First-principles data

Compound & Case & Method & Remark & Isotropic ¹¹⁵In hyperfine coupling a [MHz] & Axial ¹¹⁵In hyperfine coupling b (A∥ = a + 2b) [MHz] \\
\hline
bixbyite In$_{2}$O$_{3}$ & nitrogen–zinc complex ($\mathrm{N_{O}}$–$\mathrm{Zn_{In}}$), charge +1, spin 1/2, on the In site with 6 O at a mean 2.19 Å, about C1 symmetry, nucleus: In with 5 O at 2.09 to 2.19 Å, 3.44 Å from the atom with the most spin & HSE & the isotropic part lacks core polarization & -9.49 & 1.53 \\